Q: What does hybrid DFT (HSE06) give for monoclinic MgTe9 (C2, no. 5)?
A: The computed band-gap energy is 1.03 eV.

Task: estimate the DFT (r2SCAN) result for the (210) surface of HgZn10Tl (I41/amd).
Answer: specific surface energy 0.58 J/m2

Q: What does r2SCAN+U, Reuss's bound at 300 K give for 9R-BaMnO3 (R-3m, no. 166)?
A: The Reuss bound on the bulk modulus at T = 300 K calculated with r²SCAN+U is 110.0 GPa.

Task: estimate the r2SCAN+rVV10 result for orthorhombic CuPdBrCl3 (Pbam, no. 55).
Answer: bulk elastic modulus 21 GPa

Task: estimate the hybrid DFT (HSE06) result for orthorhombic CaTa3ON5 (Iba2, no. 45).
Answer: net magnetization 0.00 Bohr magnetons per atom

Task: estimate the DFT (r2SCAN) result for the orthorhombic TmFe4Si2(210) surface (Pnnm, no. 58).
Answer: specific surface energy 2.09 J/m2

Q: What does DFT (r2SCAN) give for the cubic PdS2(100) surface?
A: The work function φ is 5.18 eV.

Q: What does DFT (r2SCAN) give for the orthorhombic Be5Si3(061) surface (Cmcm, no. 63)?
A: The work function φ is 4.56 eV.

Task: estimate the r2SCANh result for monoclinic Na2Zn4W4SiO16F6 (C2/m, no. 12).
Answer: atomic volume 11.6 Å³/atom

Q: What does DFT (r2SCAN) give for rhombohedral AlF3 (temperature: 300)?
A: The c-axis lattice thermal conductivity at 300 K from the Boltzmann transport equation with r2SCAN is 25.65 W m⁻¹ K⁻¹.
When AlF3 (phase not stated) is measured, the thermal conductivity is 0.31 W/(m K) (cross-plane, 0.194-0.544 um film on sapphire).

Q: What does r2SCAN+rVV10 give for orthorhombic Cs2ZnTe2 (Ibam, no. 72)?
A: The atomic volume is 41.9 Å³/atom.

Q: What does Boltzmann equation in r2SCAN+U give for orthorhombic Rb4Cu2HgO4 (Pmna, no. 53)?
A: The relative contribution of phonon coherences to the lattice thermal conductivity at 300 K (BTE, r2SCAN+U) is 52.00 % and the mean phonon Γ/ω at 300 K (r2SCAN+U BTE) is 8.00 %.

Q: What does DFT (r2SCAN) give for trigonal Nb3PoBr3Cl4 (P3m1, no. 156)?
A: The r2SCAN-calculated ε_inf is 6.04.

Q: What does DFT (r2SCAN) give for tetragonal CuAl4As3Te2 (I-4m2, no. 119)?
A: The shear modulus is 36 GPa and the E is 92 GPa.

Task: estimate the DFT (r2SCAN) result for Ti2Be3Ge (P63/mmc).
Answer: shear modulus 94 GPa and E 229 GPa

Task: estimate the HSE06 with spin-orbit coupling where it matters, averaged at 300 K, over all directions result for tetragonal ZrNbMoO6(AsO4) (P42, no. 77) (carriers: holes).
Answer: average hole effective mass (HSE06) 0.60 m0

Task: estimate the DFT (r2SCAN) result for monoclinic Tl2Sb2O(PO4)2 (C2/c, no. 15).
Answer: net magnetization 0.00 Bohr magnetons per atom

Q: What does DFT (r2SCAN) give for tetragonal DyNiCuSi2 (P4/nmm, no. 129)?
A: The bulk elastic modulus is 138 GPa.

Task: estimate the the Boltzmann equation for a metal (on r2SCAN's electron-phonon coupling, with PBEsol's spin-orbit correction) result for tetragonal HfAl3 (P4/mmm, no. 123).
Answer: conduction-electron mean free path at 300 K calculated with r2SCAN plus any correction for spin-orbit interaction 14.3 nm, electron-phonon resistivity ρe-ph at T = 300 K 16.35 uOhm cm, line resistivity at 8 nm linewidth and 300 K (square cross-section, r2SCAN with any spin-orbit coupling correction) 35.2 uOhm cm, r2SCAN Drude scattering time τ of electrons at 300 K, including any SOC correction 21.0 fs, resistivity along the most resistive direction divided by that along the least resistive (r²SCAN, any spin-orbit correction included) 2.23 and phonon-limited resistivity at 300 K along the most conductive direction (r2SCAN, with any spin-orbit correction) 13.35 uOhm cm
In experiments on HfAl3 (I4/mmm), the resistivity is 16.8 μΩ cm (293 K).

Task: estimate the HSE06 with spin-orbit coupling where it matters, at 300 K result for hexagonal NaBaP (P-62m, no. 189).
Answer: electron density-of-states effective mass (HSE06) 0.38 m0

Task: estimate the r2SCAN+U result for monoclinic SmBiV2W2O12 (P21, no. 4) (remark: without scattering by spins).
Answer: lattice thermal conductivity along the a axis at 300 K from the Boltzmann transport equation with r2SCAN+U 2.84 W m⁻¹ K⁻¹, lattice thermal conductivity along the b axis at 300 K (BTE, r2SCAN+U) 2.61 W m⁻¹ K⁻¹, phonon thermal conductivity in the c direction at 300 K from the BTE with r2SCAN+U force constants 2.19 W m⁻¹ K⁻¹, largest principal value of the r2SCAN+U BTE lattice thermal conductivity tensor at 300 K 2.85 W m⁻¹ K⁻¹ and average lattice thermal conductivity of the isotopically pure crystal at 300 K (BTE, r2SCAN+U) 2.55 W m⁻¹ K⁻¹

Task: estimate the hybrid DFT (HSE06) result for tetragonal CuBe2GaTe4 (I-42m, no. 121).
Answer: computed band-gap energy 1.62 eV

Task: estimate the DFT (r2SCAN) result for the trigonal Ra2SiO4(01-11) surface (P-3m1, no. 164).
Answer: ionisation energy 3.62 eV

Task: estimate the r2SCAN+rVV10 result for the trigonal SrI2·6H2O(20-21) surface (P321, no. 150).
Answer: specific surface energy 0.24 J/m2